| formula | case | theory | remark | result |
|---|---|---|---|---|
| elementary step Mo(C₆H₆)(CO)₃* + * → Mo(C₆H₆)(CO)₂* + CO* on Mo(110) | - | RPBE//rev-vdW-DF2 | it probably has a faster way to split | ETS − EIS, with the adsorbed reactant as initial state 0.55 eV; apparent activation energy relative to the gas-phase reactant -2.12 eV |
| the reaction RuO2* → RuO* + O* on Ru(0001) precovered with 3.9 C per nm² | 1.02 nm² cell | optB88-vdW//rev-vdW-DF2 | the same calculation in rev-vdW-DF2 missed its lab check on clean surfaces' barriers; the search may have missed a lower arrangement of the layer | ETS − EIS, with the adsorbed reactant as initial state 0.37 eV |